First-principles data

At the vdW-DF2 level, EtSH adsorbed on TiN(111), with a full layer of O in the places of the next N (undissociated, 1.08 molecules/nm²) (remark: the slab relaxes otherwise than in r2SCAN+rVV10; an idealized termination) shows a minimum S-Ti distance between adsorbate S and surface Ti of 2.58 Å.